Computed values

formula, method, Mo-O bond length in the first product (bond formed by the reaction) [Å], Mo–O Mayer bond order in the first product (new bond), "q_Mo (Hirshfeld, product 1) [e]", new H–Br bond length in the second product [Å], "H-Br Mayer BO (bond formed, product 2)"
gas-phase reaction of MoO2Br2 with CH3C(O)OH giving MoO2(CH3C(O)O)Br and HBr, ωB97X-D3(BJ), 2.12, 1.01, 0.90, 1.42, 0.99